Computed values

Compound & Space group & Theory & Density of states within about 0.2 eV of the Fermi level [states/eV per atom] \\
\hline
Cu2Ge & P4/nmm & HSE06 hybrid DFT & 0.271 \\
hexagonal Y3IrAl3SnGe & No. 174 & rev-vdW-DF2 & 0.256 \\